Compound  Space group  Functional  Remark  Aggregate compressional wave velocity V_P [km s⁻¹]  Polycrystalline transverse sound velocity [km s⁻¹]  Θ_D (elastic) [K]
PdCu7  No. 225  GFN1-xTB (tight binding)  -  3.717  1.661  231.9
AlYGaSn  Pmmm  DFT-PBEsol  -  4.505  2.507  301.9
La4Se3S  Pm-3m  PET-OMAD-S (machine-learned potential)  -  3.896  1.655  186.2
TaAlCo4  No. 216  PET-OMat-S (machine-learned potential)  -  5.566  2.766  401.8
YCu3Al2  No. 65  DFT-PBEsol  -  5.827  3.325  442.0
Rb2BiSbO4  No. 5  DFT-PBEsol  -  2.788  1.557  187.7
TaZrMo4  No. 216  MACE-MPA-0 (machine-learned potential)  -  5.305  2.517  324.2
MgTiPtZn  F-43m  PET-OMat-S (machine-learned potential)  -  4.610  2.355  312.4
MnGa12  No. 204  DFT (r2SCAN)  doubtful  3.550  1.767  229.7
In6PSb3As2  No. 5  DFT-PBEsol  -  3.824  2.065  219.1
Ta4ZrNbC2N4  Cm  DFT-PBEsol  -  6.427  3.550  517.7
MgZr3C  No. 221  PET-MAD-S 1.6 (machine-learned potential)  -  6.449  3.820  469.3